Relaxed structures from a DFT study of Al on Si's site at the C core of the 30° Shockley partial in SiC (F-43m)

They can include metastable forms and reference structures, such as a clean host or a free molecule. Learned potentials proposed many of the starting structures, and made any amorphous part.

Carriers that the clean core traps (288 C and 288 Si atoms, charge -2), relaxed in r2SCAN:
576
Lattice="16.4965 -15.1155 0.7512 15.6266 15.1155 -0.6638 0 0 12.3218" pbc="T T T"
C 9.609 7.228 -0.274
Si 20.343 5.356 -0.166
C 20.325 7.233 -0.17
Si 11.404 7.851 -0.19
Si 22.095 7.882 -0.226
C 11.423 9.747 -0.168
C 16.856 2.198 -0.056
Si 13.264 2.819 -0.092
Si 18.617 2.834 -0.08
C 13.224 4.71 -0.143
C 18.575 4.717 -0.124
Si 15.002 5.337 -0.122
C 14.989 7.225 -0.132
Si 16.771 7.855 -0.127
C 16.777 9.741 -0.101
Si 13.22 10.37 -0.106
Si 18.561 10.375 -0.119
C 18.588 12.257 -0.066
Si 11.603 0.298 0.037
C 13.266 12.261 -0.034
Si 15.068 12.898 -0.014
C 9.879 -0.337 0.094
Si 9.943 -2.212 0.219
Si 20.633 -2.188 0.178
C 22.52 -5.334 0.317
C 24.32 -2.761 0.334
Si 8.232 -4.734 0.368
Si 24.314 -4.684 0.387
C 8.213 -2.887 0.36
C 6.46 -5.372 0.457
Si 4.753 -2.213 0.557
Si 26.148 -2.175 0.654
C 4.821 -0.33 0.671
Si 3.105 0.308 0.74
C 31.671 -0.322 0.851
Si 29.924 0.317 0.901
C 3.24 2.208 0.915
C 26.3 -0.286 0.956
Si 5.068 2.804 0.979
Si 26.522 2.895 1.137
C 5.099 4.711 1.056
C 26.545 4.765 1.168
Si 6.906 5.308 1.186
Si 8.708 7.867 1.24
C 8.772 2.146 1.319
C 24.75 2.348 1.257
C 10.524 4.697 1.327
Si 22.995 5.397 1.286
C 22.984 7.261 1.295
Si 10.55 2.795 1.384
Si 21.272 2.85 1.401
C 15.905 4.711 1.426
C 21.237 4.732 1.365
Si 12.309 5.328 1.38
Si 17.678 5.343 1.417
C 12.304 7.224 1.364
C 17.66 7.225 1.409
Si 14.092 7.851 1.406
Si 19.435 7.859 1.382
C 14.106 9.742 1.433
C 19.433 9.735 1.406
Si 15.896 10.372 1.45
C 23.087 -0.309 1.49
Si 19.6 0.322 1.549
C 14.183 2.195 1.469
C 19.517 2.207 1.464
Si 15.949 2.825 1.472
C 15.935 12.261 1.512
Si 17.731 12.9 1.499
C 12.524 -0.325 1.598
C 17.848 -0.317 1.58
Si 8.92 0.257 1.627
Si 14.272 0.308 1.569
Si 24.726 0.53 1.592
C 14.397 -12.903 1.695
Si 16.184 -12.273 1.675
C 16.23 -10.381 1.732
Si 18.02 -9.757 1.744
C 14.449 -5.348 1.748
Si 16.22 -4.719 1.736
C 16.176 -2.834 1.684
Si 12.598 -2.207 1.693
Si 17.942 -2.203 1.681
Si 12.691 -9.735 1.779
C 12.692 -7.857 1.794
C 18.032 -7.864 1.765
Si 14.466 -7.23 1.764
Si 19.821 -7.242 1.8
C 19.812 -5.347 1.78
Si 10.882 -4.723 1.804
Si 21.598 -4.714 1.828
C 10.849 -2.849 1.759
C 21.557 -2.823 1.763
Si 23.333 -2.159 1.785
C 23.416 -7.888 1.917
Si 9.134 -7.231 1.887
C 9.12 -5.365 1.894
C 25.219 -5.331 1.964
Si 5.582 -4.744 2.021
Si 7.351 -2.233 1.958
Si 27.025 -4.729 2.112
C 5.585 -2.885 2.07
C 7.364 -0.454 2.055
C 27.064 -2.834 2.189
Si 28.883 -2.217 2.265
C 2.196 -0.321 2.274
Si 0.45 0.313 2.324
Si 5.787 0.277 2.252
C 29.024 -0.323 2.418
Si 27.294 0.323 2.506
C 5.955 2.18 2.529
C 27.375 2.223 2.646
Si 25.661 5.39 2.728
Si 7.797 2.725 2.782
Si 23.89 2.951 2.825
C 7.808 4.662 2.767
C 23.877 4.802 2.815
Si 9.6 5.31 2.839
C 9.607 7.226 2.807
C 22.164 2.226 2.941
C 13.221 4.706 2.937
Si 20.343 5.354 2.914
C 14.988 7.223 2.949
C 20.325 7.231 2.91
Si 11.401 7.85 2.891
Si 22.097 7.873 2.855
C 11.419 9.749 2.913
Si 22.223 0.334 3.04
C 11.491 2.179 2.964
C 16.859 2.198 3.022
Si 13.263 2.815 2.988
Si 18.619 2.833 2.999
C 18.576 4.717 2.956
Si 15.001 5.335 2.959
Si 16.769 7.854 2.954
C 16.776 9.74 2.98
Si 13.216 10.37 2.976
Si 18.559 10.373 2.963
C 13.258 12.263 3.048
C 18.587 12.258 3.02
C 15.194 -0.32 3.119
C 20.488 -0.309 3.117
Si 11.614 0.288 3.132
Si 16.944 0.312 3.105
Si 15.06 12.898 3.067
C 17.056 -12.904 3.203
Si 18.859 -12.281 3.215
C 13.513 -2.84 3.234
C 18.856 -2.833 3.246
Si 15.269 -2.205 3.209
C 9.883 -0.357 3.213
Si 13.527 -12.266 3.253
C 13.567 -10.377 3.303
C 18.904 -10.384 3.284
Si 20.705 -9.77 3.339
Si 15.347 -9.75 3.281
C 15.356 -7.862 3.3
Si 11.802 -7.231 3.344
Si 17.137 -7.235 3.301
C 11.787 -5.358 3.331
C 17.123 -5.347 3.285
Si 13.55 -4.721 3.287
Si 18.902 -4.721 3.302
Si 9.959 -2.226 3.312
Si 20.629 -2.194 3.263
C 10.032 -7.864 3.402
C 20.721 -7.866 3.355
Si 22.517 -7.244 3.43
C 22.521 -5.331 3.397
C 24.329 -2.75 3.41
C 6.462 -5.378 3.541
Si 8.238 -4.751 3.465
Si 24.317 -4.681 3.466
C 8.22 -2.891 3.486
Si 4.752 -2.223 3.643
Si 26.177 -2.187 3.731
C 4.846 -0.334 3.783
Si 3.107 0.306 3.839
C 31.653 -0.321 3.931
C 26.414 -0.319 4.047
Si 29.906 0.317 3.988
Si 24.771 0.528 3.956
C 3.24 2.206 4.001
Si 5.062 2.812 4.061
C 5.097 4.714 4.14
Si 26.536 2.902 4.221
C 26.551 4.768 4.247
C 24.779 2.342 4.342
Si 6.904 5.31 4.266
Si 8.706 7.867 4.319
C 8.749 2.116 4.405
C 10.516 4.686 4.408
C 21.235 4.73 4.446
Si 22.993 5.393 4.375
C 12.301 7.219 4.444
C 22.985 7.254 4.378
C 14.19 2.195 4.548
C 19.514 2.206 4.545
Si 10.545 2.78 4.464
Si 21.268 2.849 4.484
C 15.906 4.711 4.506
Si 12.306 5.323 4.46
Si 17.679 5.342 4.496
C 17.658 7.223 4.489
Si 14.09 7.848 4.485
Si 19.434 7.854 4.462
C 14.104 9.739 4.513
C 19.429 9.73 4.487
Si 15.892 10.37 4.53
C 23.195 -0.273 4.596
Si 14.296 0.308 4.645
Si 19.59 0.321 4.638
Si 15.954 2.826 4.551
C 15.927 12.258 4.59
Si 17.717 12.9 4.579
C 12.564 -0.33 4.668
C 17.842 -0.318 4.664
C 14.39 -12.902 4.775
Si 16.179 -12.272 4.755
C 16.227 -10.38 4.813
Si 18.018 -9.755 4.825
C 18.032 -7.861 4.846
Si 14.466 -7.23 4.844
C 14.449 -5.348 4.83
Si 16.22 -4.719 4.817
C 10.876 -2.871 4.833
C 16.176 -2.834 4.765
C 21.573 -2.81 4.843
Si 12.618 -2.214 4.77
Si 17.941 -2.203 4.763
Si 8.908 0.229 4.758
Si 12.694 -9.734 4.859
C 12.694 -7.857 4.875
Si 19.822 -7.239 4.882
C 19.815 -5.342 4.861
Si 10.895 -4.742 4.881
Si 21.604 -4.707 4.909
Si 23.362 -2.141 4.872
C 23.414 -7.887 4.998
Si 9.143 -7.258 4.961
C 9.141 -5.409 4.962
C 25.217 -5.331 5.044
Si 5.578 -4.761 5.104
Si 7.349 -2.306 5.091
Si 27.022 -4.73 5.197
C 5.577 -2.899 5.157
C 27.057 -2.835 5.282
C 2.169 -0.322 5.349
Si 28.874 -2.211 5.352
Si 0.434 0.315 5.398
Si 5.705 0.277 5.389
C 28.997 -0.316 5.518
Si 27.246 0.336 5.604
C 5.949 2.173 5.612
C 7.335 -0.502 5.671
C 27.373 2.23 5.732
C 7.806 4.665 5.846
Si 25.659 5.381 5.811
Si 7.798 2.738 5.866
Si 23.895 2.907 5.895
C 23.881 4.775 5.891
Si 9.601 5.312 5.919
C 9.606 7.226 5.887
Si 22.095 7.865 5.935
C 11.503 2.181 6.039
C 22.16 2.225 6.016
C 13.224 4.708 6.017
C 18.575 4.715 6.037
Si 15.003 5.336 6.038
Si 20.342 5.351 5.995
C 14.987 7.223 6.029
C 20.324 7.226 5.99
Si 11.402 7.848 5.971
Si 16.768 7.853 6.034
C 11.421 9.745 5.993
Si 18.553 10.368 6.043
Si 22.257 0.344 6.104
C 16.859 2.198 6.104
Si 13.271 2.819 6.065
Si 18.619 2.833 6.08
C 16.771 9.737 6.06
Si 13.217 10.368 6.055
C 13.26 12.259 6.126
C 18.568 12.25 6.098
Si 15.059 12.898 6.147
C 9.972 -0.37 6.239
C 15.195 -0.32 6.207
C 20.503 -0.304 6.182
Si 11.666 0.291 6.185
Si 16.944 0.312 6.19
C 17.05 -12.903 6.283
Si 13.524 -12.266 6.337
Si 18.854 -12.277 6.298
C 13.517 -2.841 6.32
C 18.858 -2.83 6.326
Si 15.272 -2.205 6.293
Si 20.632 -2.188 6.339
C 13.566 -10.376 6.385
C 18.902 -10.382 6.364
Si 20.703 -9.772 6.423
Si 15.346 -9.749 6.363
C 15.355 -7.861 6.381
C 20.72 -7.868 6.437
Si 11.802 -7.236 6.428
Si 17.136 -7.234 6.382
C 11.789 -5.362 6.417
C 17.123 -5.346 6.366
Si 13.552 -4.722 6.37
Si 18.903 -4.719 6.383
Si 9.992 -2.256 6.376
C 10.032 -7.871 6.489
Si 22.515 -7.246 6.511
C 22.519 -5.333 6.478
Si 8.262 -4.82 6.525
Si 24.314 -4.684 6.548
C 8.279 -3.004 6.517
C 24.32 -2.761 6.494
C 6.466 -5.391 6.617
Si 4.715 -2.224 6.722
Si 26.148 -2.175 6.814
C 4.738 -0.335 6.858
Si 3.047 0.313 6.924
C 31.655 -0.322 7.01
C 26.3 -0.286 7.117
Si 29.914 0.318 7.06
C 3.229 2.209 7.083
Si 5.063 2.8 7.151
C 5.097 4.706 7.225
Si 26.522 2.894 7.3
C 26.545 4.763 7.333
Si 6.905 5.308 7.35
C 7.374 -0.515 7.423
C 24.75 2.347 7.419
Si 22.995 5.39 7.448
Si 8.707 7.867 7.4
C 8.788 2.138 7.471
Si 10.565 2.799 7.54
C 10.526 4.698 7.486
C 21.236 4.728 7.527
Si 12.312 5.329 7.54
C 12.304 7.224 7.525
C 22.986 7.252 7.456
Si 19.436 7.857 7.542
C 14.188 2.196 7.629
C 19.517 2.206 7.626
Si 15.953 2.826 7.632
Si 21.272 2.848 7.562
C 15.907 4.712 7.586
Si 17.679 5.343 7.577
C 17.66 7.225 7.569
Si 14.092 7.85 7.567
C 14.103 9.74 7.594
C 19.433 9.733 7.564
Si 15.891 10.37 7.611
C 17.849 -0.317 7.745
C 23.087 -0.31 7.652
Si 9.012 0.252 7.707
Si 14.29 0.308 7.732
Si 19.601 0.321 7.712
C 15.924 12.258 7.673
Si 17.713 12.899 7.663
Si 16.178 -12.271 7.837
C 16.178 -2.834 7.848
Si 17.943 -2.202 7.844
C 12.551 -0.328 7.757
Si 24.726 0.529 7.754
C 14.392 -12.902 7.856
C 16.227 -10.379 7.894
Si 18.016 -9.754 7.907
Si 12.69 -9.736 7.942
C 18.03 -7.862 7.927
Si 14.465 -7.23 7.927
C 14.449 -5.348 7.913
C 19.811 -5.347 7.942
Si 16.221 -4.719 7.899
C 10.875 -2.865 7.921
C 21.557 -2.823 7.924
Si 12.617 -2.212 7.854
Si 23.333 -2.159 7.946
C 12.692 -7.858 7.959
Si 19.82 -7.241 7.963
Si 10.894 -4.74 7.967
Si 21.597 -4.714 7.99
Si 7.377 -2.31 8.011
C 23.414 -7.888 8.078
Si 9.143 -7.258 8.051
C 9.141 -5.408 8.054
C 25.218 -5.332 8.124
Si 5.584 -4.753 8.177
C 5.593 -2.887 8.212
Si 27.024 -4.729 8.273
C 27.062 -2.835 8.35
Si 28.881 -2.217 8.427
C 2.147 -0.324 8.436
Si 5.821 0.239 8.352
Si 0.421 0.316 8.487
C 29.021 -0.323 8.581
Si 27.292 0.323 8.669
C 5.993 2.143 8.68
C 27.374 2.224 8.81
Si 7.824 2.732 8.944
C 7.814 4.663 8.922
Si 25.661 5.39 8.897
Si 23.89 2.951 8.988
C 23.877 4.802 8.978
Si 9.606 5.315 8.999
C 9.608 7.228 8.967
Si 22.097 7.874 9.014
C 11.497 2.186 9.12
C 22.164 2.226 9.103
Si 13.268 2.819 9.147
C 13.224 4.709 9.097
C 18.576 4.717 9.117
Si 15.003 5.337 9.119
Si 20.344 5.354 9.075
C 14.989 7.224 9.109
C 20.326 7.231 9.07
Si 11.403 7.852 9.052
Si 16.77 7.855 9.114
C 16.776 9.74 9.139
C 11.419 9.75 9.074
Si 13.216 10.371 9.137
Si 18.559 10.374 9.121
Si 22.224 0.334 9.203
C 16.858 2.199 9.185
Si 18.619 2.834 9.161
C 13.256 12.263 9.211
C 18.586 12.256 9.17
Si 15.058 12.898 9.231
C 9.875 -0.348 9.306
C 15.191 -0.319 9.289
C 20.488 -0.309 9.28
Si 11.613 0.296 9.265
Si 16.943 0.313 9.27
C 17.047 -12.902 9.365
Si 13.525 -12.266 9.416
Si 18.852 -12.276 9.38
C 18.901 -10.381 9.446
Si 15.346 -9.749 9.444
C 17.122 -5.347 9.448
C 13.513 -2.838 9.404
C 18.856 -2.832 9.409
Si 9.96 -2.227 9.448
Si 15.269 -2.204 9.375
Si 20.629 -2.194 9.425
C 13.566 -10.376 9.466
Si 20.704 -9.773 9.504
C 15.355 -7.861 9.463
C 20.721 -7.868 9.517
Si 11.801 -7.23 9.512
Si 17.136 -7.235 9.463
C 11.787 -5.356 9.502
Si 13.55 -4.719 9.453
Si 18.902 -4.72 9.465
C 10.032 -7.863 9.576
Si 22.517 -7.245 9.592
C 22.521 -5.331 9.558
Si 8.242 -4.757 9.594
Si 24.317 -4.681 9.627
C 8.233 -2.902 9.564
C 24.329 -2.751 9.571
C 6.465 -5.377 9.695
Si 4.75 -2.218 9.794
Si 26.177 -2.187 9.893
C 4.816 -0.335 9.882
Si 3.094 0.306 9.971
C 31.646 -0.322 10.1
Si 24.772 0.529 10.119
C 26.415 -0.319 10.21
Si 29.902 0.317 10.154
C 3.243 2.204 10.154
Si 5.079 2.787 10.221
C 5.103 4.7 10.296
Si 26.536 2.903 10.385
C 26.551 4.77 10.413
Si 6.908 5.305 10.427
C 24.779 2.343 10.505
Si 22.993 5.4 10.537
C 22.983 7.263 10.54
Si 8.707 7.867 10.481
C 8.783 2.153 10.555
Si 10.557 2.8 10.626
Si 21.268 2.851 10.646
C 10.527 4.701 10.567
C 21.235 4.733 10.607
Si 12.312 5.33 10.621
C 12.306 7.225 10.605
C 17.66 7.225 10.65
Si 14.094 7.851 10.646
Si 19.436 7.859 10.622
C 19.433 9.734 10.644
C 14.184 2.196 10.71
C 19.514 2.207 10.706
Si 15.951 2.825 10.713
C 15.906 4.712 10.667
Si 17.679 5.343 10.658
C 14.107 9.741 10.673
Si 15.897 10.372 10.69
Si 17.73 12.9 10.738
C 12.522 -0.323 10.831
C 17.84 -0.317 10.827
C 23.196 -0.273 10.758
Si 8.926 0.26 10.825
Si 14.273 0.309 10.808
Si 19.589 0.322 10.801
C 15.935 12.26 10.75
C 14.388 -12.902 10.938
Si 16.177 -12.272 10.918
C 16.174 -2.834 10.929
Si 12.599 -2.206 10.933
Si 17.94 -2.202 10.926
C 7.328 -0.469 10.939
C 16.227 -10.38 10.975
Si 18.017 -9.754 10.987
Si 12.694 -9.732 11.023
C 12.694 -7.855 11.04
C 18.032 -7.861 11.007
Si 14.466 -7.229 11.008
Si 19.822 -7.239 11.043
C 14.449 -5.347 10.994
C 19.816 -5.342 11.022
Si 10.883 -4.722 11.045
Si 16.219 -4.718 10.98
C 10.851 -2.847 10.996
C 21.574 -2.81 11.004
Si 23.362 -2.141 11.034
Si 9.134 -7.232 11.128
C 9.123 -5.368 11.129
Si 21.604 -4.707 11.07
Si 7.349 -2.24 11.131
C 23.416 -7.89 11.157
C 25.218 -5.332 11.205
Si 5.581 -4.744 11.259
C 5.585 -2.888 11.299
Si 27.023 -4.729 11.359
C 27.058 -2.835 11.444
Si 28.876 -2.211 11.515
C 2.187 -0.322 11.503
Si 5.798 0.261 11.466
Si 0.447 0.314 11.559
C 28.999 -0.316 11.684
Si 27.247 0.336 11.768
C 5.973 2.166 11.769
C 27.374 2.229 11.894
Si 7.811 2.732 12.025
C 7.811 4.666 12.005
Si 25.657 5.393 11.973
Si 23.895 2.911 12.056
C 23.881 4.781 12.052
Si 9.604 5.314 12.08
C 11.495 2.189 12.203
C 22.161 2.228 12.178
C 20.504 -0.303 12.342
Si 16.935 0.312 12.35
Si 22.257 0.345 12.265
C 17.055 -12.904 12.441
C 15.18 -0.319 12.366
Si 13.526 -12.266 12.5
Si 18.86 -12.281 12.454
C 13.567 -10.377 12.547
C 18.905 -10.384 12.523
Si 15.347 -9.749 12.524
C 15.357 -7.861 12.543
Si 17.137 -7.235 12.543
C 17.124 -5.346 12.527
Si 13.546 -4.717 12.531
Si 18.904 -4.719 12.544
C 13.504 -2.836 12.481
C 18.859 -2.83 12.487
Si 15.263 -2.204 12.454
Si 20.707 -9.775 12.578
C 20.722 -7.87 12.595
Si 11.798 -7.226 12.589
C 11.78 -5.35 12.578
C 10.026 -7.853 12.651
Si 22.517 -7.247 12.671
